We ran rev-vdW-DF2 on an ordered monolayer of the phosphonic acid C10H6F17O3P (R-PO(OH)2 → RPO3H* + ½ H2, R = 1H,1H,2H,2H-perfluorodecyl) on (111) face of bare iridium (2.24 molecules/nm², 1 per cell) (remark: this kind of calculation missed its lab check; such tilts were far too large) and found that its tail-group tilt (from surface normal) is 52 deg.

We ran rev-vdW-DF2 on an ordered monolayer of the thiol C6H6S (R-SH → RS* + ½ H2, R = phenyl) on (111) face of bare aluminum (3.63 molecules/nm², 1 per cell) (remark: this kind of calculation missed its lab check; such tilts were far too large) and found that its tail-group tilt (from surface normal) is 42 deg.

When an ordered monolayer of the alkyne C12H5F17 (R-C≡CH → RCC* + ½ H2, R = 1H,1H,2H,2H-perfluorodecyl) on (111) face of bare platinum (3.75 molecules/nm², 1 per cell) is calculated with rev-vdW-DF2 (remark: this kind of calculation missed its lab check; such tilts were far too large), the tail-group tilt (from surface normal) is 1 deg.